HSE06 ΔSCF on r2SCAN geometries gives an O atom (neighbours Ga at 1.98 Å (which has 5 O), In at 2.07 Å (4 O), In at 2.08 Å (5 O); 3.18 Å from the defect) at an O vacancy (charge +2; the missing O was bonded to 2 In, 1 Ga and 1 Zn; nearest metals In at 2.3 Å, Zn at 2.5 Å, In at 3.0 Å, Ga at 3.3 Å and Ga at 3.4 Å) in amorphous InGaZnO4 (cooled at 270 K/ps) (remark: not checked against measurements; a learned potential made the glass; includes a lasting rearrangement of the glass; without the cell's charged background, about 0.2 eV higher per unit of positive charge) a ΔEB(O 1s) with respect to the pristine-film O average of -0.01 eV. HSE06 ΔSCF on r2SCAN+rVV10 geometries gives an O atom (in C6H19N3OTa; bonded to H and Ta; accepting 2 H bonds from O, donating an H bond to O) of the adsorbed product of the step O-Ta(NMe2)4* + H2O → O-Ta(NMe2)3(OH)* + HNMe2 (earlier: Ta(NMe2)5 binds at O-H and loses NMe2 as HNMe2) on hydroxylated α-cristobalite SiO2(101) (single silanols, 4.9 OH/nm²) (coverage = 0.61/nm2) (remark: not checked against measurements; the product may have lower forms) an O 1s binding energy shift relative to O bonded to 2 H in gas-phase H2O of -3.08 eV. PBEsol ΔSCF on r2SCAN geometries gives As on O's site in monoclinic HfO2 [P21/c] (charge -1, on the O site with 3 Hf at 2.04 to 2.14 Å, atom: O with 3 Hf at 2.08 to 2.18 Å and 1 O at 2.64 Å, 2.7 Å from the defect) (remark: such values missed their lab check) an O 1s BE shift referenced to the same crystallographic site in the pristine host of -0.67 eV and an O 1s core-level shift with respect to the site-averaged pristine bulk value of -0.91 eV. PBEsol ΔSCF on r2SCAN geometries predicts that bromine replacing oxygen (Br_O) in bixbyite In2O3 [Ia-3] (charge +1, atom: O with 4 In at 2.07 to 2.24 Å, 4.4 Å from the defect) (remark: such values missed their lab check) has a ΔEB(O 1s) relative to the perfect crystal of 0.66 eV. HSE06 ΔSCF gives an O atom (bonded to 2 Si at 1.61 to 1.62 Å with an angle of 145°; 5.3 Å into the amorphous SiO2 from the interface) in a stack of (001)Si/SiO2 structure (remark: atoms' shifts narrowly missed their lab check; one small model of the interface) an EB − ⟨EB⟩ for O 1s (average taken inside the amorphous SiO2) of 0.06 eV. HSE06 ΔSCF predicts that an O atom (bonded to 4 Al at 1.81 to 1.99 Å; 3.9 Å from the defect's centre; 3.2 Å into the amorphous Al2O3 from the interface) at an O vacancy (charge +2; 5.8 Å into the amorphous Al2O3 from the interface) in a stack of Al2O3/In0.5Ga0.5As(001) stack (cation-terminated substrate) (remark: atoms' shifts narrowly missed their lab check; one small model of the interface; the alloy is an ordered stand-in; atoms move off their sites) has a core-level shift (CLS) of O 1s from its mean binding energy inside the pristine (defect-free) amorphous Al2O3 of 0.80 eV. PBEsol ΔSCF on r2SCAN geometries gives a vacancy on the oxygen sublattice (V_O) in β-Ga2O3 [C2/m] (charge 0, on the O site with 3 Ga at 1.84 to 1.94 Å, atom: O with 3 Ga at 1.84 to 1.96 Å, 2.8 Å from the defect) (remark: such values missed their lab check) an O 1s BE shift referenced to the same crystallographic site in the pristine host of 0.16 eV and an O 1s core-level shift with respect to the site-averaged pristine bulk value of -0.06 eV. HSE06 ΔSCF on r2SCAN geometries predicts that the hydrogen–aluminum complex (H_i–Al_Hf) in HfO4Zr [Pc] (polar orthorhombic phase, Hf and Zr in alternate (001) planes, charge 0, atom: O with 1 H at 0.98 Å, 1 Al at 1.97 Å, 1 Hf at 2.42 Å and 1 Zr at 2.43 Å, 1.0 Å from the defect) (remark: such values missed their lab check) has an O 1s BE shift referenced to the same crystallographic site in the pristine host of 1.78 eV and an O 1s core-level shift with respect to the site-averaged pristine bulk value of 1.54 eV.